r2SCAN meta-GGA predicts that a regular C-C bond with added H and OH near the interface of SiO2 on the polar faces of 4H-SiC (model 4) (1.1 Å inside 4H-SiC from interface 1, SiO2/4H-SiC on the (0001) Si face) (remark: one site in one model; a lower structure may be missing; the defect moves or rebonds away from this site; its depth differs with its charge; the same calculation in HSE06 missed its lab check) has a trap energy E_T − E_V for the +1/0 transition, with E_V of 4H-SiC of 0.72 eV.

harmonic transition-state theory on rev-vdW-DF2 gives N2O* → N2* + O* on Ru(0001) with 1.9 chd per nm² (1.59 nm² cell, chd: 1,3-cyclohexadiene) (remark: this method missed its lab check on clean surfaces' barriers) a log10 k_f(200 °C) in s⁻¹ of 11.2, a log10 k_f(300 °C) in s⁻¹ of 11.5, a log10 k_f(400 °C) in s⁻¹ of 11.8, a log10 of the backward rate constant in site⁻¹ s⁻¹ at 300 °C and unit coverages of -12.0 and a log10 of the reactive sticking coefficient at 300 °C, neglecting site blocking by the layer of 0.0.

r2SCAN meta-GGA gives Si on Al's site near the interface of amorphous Al2O3 on amorphous SiO2 (0.1 Å into the amorphous Al2O3 from interface 2, at a site bonded to 4 O, Fermi level at the VBM of amorphous Al2O3, against Si and fcc Al) (remark: one site in one model; includes a wider rearrangement of the stack; not converged with the cell's size; not checked against measurements) a formation energy (q = -1) of 5.72 eV.

HSE06 hybrid DFT predicts that Ca on Al's site next to S on N's site in wurtzite AlN (space group P63mc) (charge +1, spin 1/2, about Cs symmetry, nucleus: N with 4 Al at 1.86 to 1.91 Å, 2.78 Å from the atom with the most spin, mean of 2 alike) has a smallest-magnitude principal value of the ¹⁴N hyperfine tensor of 0.51 MHz, a ¹⁴N principal hyperfine coupling constant (middle by magnitude) of 0.52 MHz, an A(¹⁴N) principal value (largest in magnitude) of 10.8 MHz and a core contribution to A_iso(¹⁴N) of -3.28 MHz.